Simulation summary

According to WC, Ba2ZrSi2O8 (P4bm) (remark: doubtful: it includes the strain energy of another functional's geometry) has an E_f of -3.2 eV/atom.